Computed values

With r²SCANh, we obtain for B4PAs2Sb [R3m] ((11-20) in-plane biaxial strain of +0.5%) a calculated min. direct gap of 2.391 eV, a strain-induced change in total energy of 0.786 meV/atom and a half-trace of the in-plane stress tensor (compression negative) of 1.764 GPa.